With HISS, we obtain for near-interface O vacancy in GeO2/Ge(001) (interface 1, depth 0.4 Å into a-GeO2, 2 germanium neighbors) (remark: one site in one model; shallow levels aren't counted) a stable defect charge state q from VBM to CBM of Ge of 0.00 e.